Q: What does RPBE//r2SCAN+rVV10 give for the etch step (*O)2Si(CH3)2 + H2O(g) → (*O)2Si(CH3)(OH) + CH4(g) (H2O replacing CH3) on amorphous SiO2 with 4.1 Si-CH3 per nm² (at the Si that starts bonded to O at 1.64, O at 1.65, C at 1.84 and C at 1.85 Å, whose 1.85 Å bond breaks, 1.45 nm² cell) (remark: not checked against measurements; a better way to the gas may need less; may include the release of crowding strain; one patch of a glass that a learned potential made; one site of one small amorphous model)?
A: The desorption energy of the gaseous product is -0.19 eV.

Task: estimate the HSE06-D3(BJ)//r2SCAN+rVV10 with a CCSD(T) cluster correction result for the etch step (*N)2SiF2 + HF(g) + H2O(g) → (*N)SiF3 + *NH + H2O(g) (HF breaking the Si-N back bond, with H2O as the proton's relay; once the site has reacted with 1 HF) on a-Si3N4 with 4.3 NH2/nm² and 4.3 NH/nm² (at the Si atom initially bonded to two F (1.59, 1.61 Å) and two N (1.73, 1.75 Å), 1.73 Å bond cleaved, 1.16 nm² surface cell) (remark: not checked against measurements; a better way to the gas may need less; its edge-sharing tetrahedra may be unusually reactive; one patch of a glass that a learned potential made; one site of one small amorphous model; the surface is metastable, as it has a lower form).
Answer: desorption energy of the gaseous product 0.50 eV

Q: What does RPBE//r2SCAN+rVV10 give for the etch step (*Si)SiCl3 + *Si-Cl → *Si-*Si + SiCl4(g) (SiCl4 leaving, with a neighbour's Cl; once the site has reacted with 2 Cl2) on mono-Cl-terminated Si(100)-(2×1) (one Cl bonded to each dimer atom) (cell area 1.18 nm²) (remark: r2SCAN+rVV10 missed its lab check on desorption; a better way to the gas may need less; includes the strain of a crowded layer)?
A: The desorption energy of the gaseous product is -0.58 eV.

Q: What does rev-vdW-DF2//r2SCAN+rVV10 give for the reaction O-H* + Hf(NEtMe)4 → O-Hf(NEtMe)3* + HNEtMe (first ligand exchange) on hydroxylated α-Al2O3(0001), with 15.3 bridging OH per nm² (1.37 nm² cell) (remark: not checked against measurements; includes a rearrangement after desorption; other bonds change too)?
A: The desorption energy of the gaseous product is -0.91 eV.

Task: estimate the HSE06-D3(BJ)//r2SCAN+rVV10 result for the ligand transfer F* + Hhfac → hfac* + HF, which hands hfac to a top Hf atom (originally bonded to 5 F and 3 O) on fluorinated monoclinic HfO2(-111), with 18.3 F per nm² (1.31 nm² cell) (remark: not checked against measurements; includes a rearrangement after desorption; the starting site has a lower form; the surface is metastable, as it has a lower form).
Answer: desorption energy of the gaseous product -0.01 eV